Calculated properties

Calculations on the elementary step cyclo[C(CH(CH₂)(CH₃))CHCC(CH₃)(O)CHCH]* -> cyclo[C(CH(CH₂)₂)CHCC(CH₃)(O)CHCH]* + H* on the Ru(101̄5) surface with harmonic transition-state theory on r2SCAN+rVV10//rev-vdW-DF2 (remark: the same calculation in rev-vdW-DF2 missed its lab check on barriers) yield a lg(k_fwd/s⁻¹) at 200 °C of 5.8, a lg(k_fwd/s⁻¹) at 300 °C of 7.0, a lg(k_fwd/s⁻¹) at 400 °C of 7.8 and a log10 kb (s⁻¹ per site, unit coverages) at 300 °C of 5.9.
Calculations on the etch step (*Si)SiHCl2 + H2O(g) → *SiH + SiHCl2(OH)(g) (H2O breaking the last Si-Si back bond) on Si(111) with a monolayer of H (one on each outermost Si atom) (simulation box with 1.15 nm² in-plane area) with r2SCAN+rVV10 yield an outward dipole moment of the cell at the TS relative to the unreacted surface of 0.26 e Å, a Hirshfeld charge on the reacting O atom at the transition state of -0.13 e, a Hirshfeld charge on the reacting H atom at the transition state of 0.09 e and a dipole moment change Δμz per cell (z pointing out of the surface, after minus before the step, any volatile product removed) of 0.16 e Å.
With HSE06, we obtain for YAl2Si2 (space group P-3m1) (r2SCAN structure) an average carrier speed at the Fermi level of 8.81 ×10⁵ m/s.
With PBE0-D3(BJ)//ωB97X-D3(BJ), we obtain for the gas-phase dissociation ZrF4(SMe2) → ZrF4 + Me2S (remark: not checked against measurements) a bond strength (BDE, 0 K) of 0.71 eV.